Calculations on trigonal ordered Rb0.5K1.5NaAs (P3m1) with HLE16 yield a me* of 0.24 m₀. With PBEsol, we obtain for tetragonal Cd1 Pb4 S5 (I4/m) a V/N of 25 Å³/atom. Calculations on rhombohedral Ga1 Nb3 Ru4 (R-3m) with PBEsol yield a D(E) averaged from about 0.4 eV below to about 0.4 eV above EF of 0.876 states/eV per atom. With PET-OMat-S (machine-learned potential), we obtain for a neutral Cl vacancy (V(Cl)) in tetragonal antiperovskite Li2HOCl (40-atom cell, chemical potentials of the pure elements) (remark: doubtful: it includes the strain energy of another functional's geometry) an energy of formation of 4.3 eV. Calculations on the (100) facet of tetragonal Ag3 Cu1 (P4/nmm) (8.5 Å thick film) with r²SCAN+D3(BJ)-ATM yield a specific surface energy of 1.4 J m⁻². With HSE12, we obtain for rhombohedral As4 Ba3 Ca3 P2 (R32) a me* of 0.24 m₀. With PBEsol, we obtain for Pb substituting for Al (site 2 of 2) in InAlN2 (P3m1) (under -0.75% of biaxial strain in the (0001) plane (on the ordered crystal's own axes), 1 in 8) a cell length a of 3.287 Å, a unit-cell parameter c of 11.12 Å, a ⟨d⟩ from the doped site to its 4 NNs of 2.211 Å and a volumetric strain based on volume per atom of 1.907 %. Calculations on the (110) facet of orthorhombic ordered CdSe0.5Te0.5 (Pmc21) (11.5 Å thick film) with HSE12s+SOC yield an EA of 4.0 eV. With HSE06, we obtain for the (110) facet of monoclinic In2 Pt2 Sr1 (C2/m) (12.1 Å thick film) a D(E) averaged from about 0.2 eV below to about 0.2 eV above EF of 0.400 states/eV per atom. With HSE06, we obtain for triclinic As3 Fe1 P1 Si4 (P1) a computed Eg of 1.7 eV. With PET-OMat-S (machine-learned potential), we obtain for a Mg atom occupying a Nb lattice site (Mg(Nb)) in hexagonal lithium niobite (P63/mmc) (on 1 of 8 sublattice sites) a ΔE_sub of 1.0 eV. Calculations on tetragonal Bi1 Nb2 Sb1 Si2 (P4mm) with HSE06 (remark: doubtful: it includes the strain energy of another functional's geometry) yield a formation energy referenced to the P4/nmm phases of NbSiSb and NbSiBi of 9.014 meV per atom. With GAM, we obtain for a (001) surface slab of In8 Mg1 (thickness ≈ 10 Å, Ga substituted for the outermost In) a computed Eg of 0.0 eV. With PBEsol, we obtain for the (001) facet of orthorhombic B3 Fe1 Mn1 (Cmcm) (10.3 Å thick film) a specific surface energy of 3.0 J m⁻². With r²SCAN, we obtain for B substituting for Ge (next to 4 Sn) in Sn5Ge7 (P3) (1 in 21) a ΔE_sub of 0.8 eV. With r²SCAN, we obtain for neutral Al on the Au site (Al(Au)) in tetragonal Al1 Au2 Zr3 (I41/amd) (48-atom cell, chemical potentials of the pure elements) an energy of formation of -0.1 eV. With SOGGA11, we obtain for a neutral Sb vacancy (V(Sb)) in tetragonal As1 Sb1 U1 (P4/nmm) (supercell size: 24 atoms) a D(E) averaged from about 0.4 eV below to about 0.4 eV above EF of 1.989 states/eV per atom and a maximum local spin moment of 1.653 μ_B. With LDA, we obtain for orthorhombic ordered CaAl3.5Ga0.5 (C222) (remark: doubtful: it includes the strain energy of another functional's geometry) a formation energy referenced to the I4/mmm phases of CaAl4 and CaGa4 of 7.665 meV per atom. Calculations on the (10-11) surface of ZrCo6Si6 (P6/mmm) (11.0 Å film) with r²SCAN (remark: doubtful: it includes the strain energy of another functional's geometry) yield a specific surface energy of 2.2 J m⁻². Calculations on a neutral Ag-on-Cu antisite in AgCu4Zn8 (C2/m) (26-atom cell) with r²SCAN+D4 yield a D(E) averaged from about 0.4 eV below to about 0.4 eV above EF of 0.195 states/eV per atom. With LDA, we obtain for Sc2MoGa5 (I4mm) a D(E) averaged from about 0.4 eV below to about 0.4 eV above EF of 0.440 states/eV per atom. Calculations on Zr2NbRh (P4/mmm) with r²SCAN yield a cell length a of 3.310 Å and a unit-cell parameter c of 6.904 Å. With LDA, we obtain for orthorhombic F3 Li2 Rb1 (Immm) a hole eff. mass (directional harmonic avg.) of 2.170 m₀. Calculations on monoclinic Hf1 Ni1 Si3 Zr1 (Pm) with r²SCAN yield a D(E) averaged from about 0.4 eV below to about 0.4 eV above EF of 0.623 states/eV per atom. With PBEsol, we obtain for the (0001) facet of rhombohedral Au3 In1 Sn3 (R-3) (11.9 Å thick film) a specific surface energy of 0.4 J m⁻². Calculations on orthorhombic C1 Nb4 O8 Sr2 Ta1 (Fmm2) (middle pair) with HSE06 (remark: doubtful: it includes the strain energy of another functional's geometry) yield a binding energy Eb of the defect pair (negative for attraction) of 0.335 eV. Calculations on the (100) facet of orthorhombic ordered Ga0.6Al0.4P (Imm2) (3.9 Å thick film) with r²SCAN+D3(BJ)-ATM (remark: doubtful: it includes the strain energy of another functional's geometry) yield a specific surface energy of 0.9 J m⁻². With SCAN+rVV10, we obtain for an Ir atom occupying a vanadium lattice site (Ir(V)) in B2 VRu (Pm-3m) (on 1 of 16 sublattice sites) (remark: doubtful: it includes the strain energy of another functional's geometry) a ΔE_sub of -0.2 eV. Calculations on a P atom occupying a S lattice site (P(S)) in tetragonal In2 S2 Se1 (I41md) (on 1 of 16 sublattice sites) with r²SCAN+D4 yield a ΔE_sub of 2.4 eV. With PBEsol, we obtain for hexagonal Ba3 Ca1 O6 Sr2 (P-62m) a formation enthalpy of -2.7 eV atom⁻¹. Calculations on a Cd atom occupying a Bi lattice site (Cd(Bi)) (site 2 of 4) in a sheet of Bi4 S2 Sb2 Te7 (25% Cd doping) with r²SCAN+D3(BJ)-ATM (remark: doubtful) yield an E_vac − EF of 5.6 eV. With r²SCAN+rVV10, we obtain for a nanosheet of trigonal C1 F2 Sc2 (P-3m1) (number of layers: 1) an EA of 3.8 eV.